First-principles data

PtGeTe in Pca2_1, neutral antisite Pt on the Ge sublattice, 24 atoms/cell; HSE; calculated HOMO-LUMO gap: 0.017 eV
In2GaPSb2 in I-4m2, neutral vacancy on the Ga sublattice, 30 atoms/cell; mBEEF; calculated HOMO-LUMO gap: 0.000 eV
Zn2Sn2NAs3 in C2; MS0; calculated HOMO-LUMO gap: 0.000 eV
ordered Cd0.75Hg0.25Se0.25Te0.75 in P3m1, Sb at the Te position (next to 4 Cd), sublattice concentration 1/12; r²SCAN; calculated HOMO-LUMO gap: 0.000 eV; calculated widest band gap in the vicinity of the Fermi level: 0.212 eV
CsFeGaF6 in P312, neutral interstitial Ga, 27 atoms/cell; HSE; calculated HOMO-LUMO gap: 0.000 eV; cell spin magnetic moment: 13 Bohr magnetons; largest on-site spin moment: 3.746 Bohr magnetons
Ga7P3As3Sb in Cm, neutral vacancy on the P sublattice (site 3 of 3), 42 atoms/cell; MS-B86bl; calculated HOMO-LUMO gap: 0.000 eV
In5GaAs2Sb4 in Cm, Ti substituting for In (site 2 of 5), 1 in 15; r²SCAN; calculated HOMO-LUMO gap: 0.100 eV
Hf2C in Fd-3m, Zr at the Hf position, sublattice concentration 1/32; HSE; calculated HOMO-LUMO gap: 0.146 eV
zircon-type ScVO4 in I4_1/amd, Na at the vanadium position, sublattice concentration 1/8; MS-B86bl; calculated HOMO-LUMO gap: 1.052 eV
Hf3Ti3TeS5Se6 in P3, large pair separation; r2SCAN+D3(BJ); calculated HOMO-LUMO gap: 0.077 eV
Cs2TlTiBr6 in I4/mmm; HSE; calculated HOMO-LUMO gap: 2.644 eV; largest on-site spin moment: 0.914 Bohr magnetons
ordered NbAs0.25P0.75 in Pmm2, neutral vacancy on the As sublattice (site 1 of 2), 32 atoms/cell; GGA-PBEsol; calculated HOMO-LUMO gap: 0.000 eV
ordered In0.5Ga0.5P0.75As0.25 in Amm2, neutral antisite In on the P sublattice (site 1 of 2), 32 atoms/cell; r²SCAN; calculated HOMO-LUMO gap: 0.000 eV
BeCdZn2S4 in Cm, Cl at the S position (site 1 of 8), sublattice concentration 1/16; HSE; calculated HOMO-LUMO gap: 0.000 eV
TiSi3C4 in P3m1, vanadium at the Ti position (site 1 of 2), 25% V doping; HISS; calculated HOMO-LUMO gap: 0.000 eV; cell spin magnetic moment: 1 Bohr magnetons; largest on-site spin moment: 0.763 Bohr magnetons
Ca4ZnSn2 in R-3m, neutral H interstitial, 28 atoms/cell; GGA-PBEsol; calculated HOMO-LUMO gap: 0.000 eV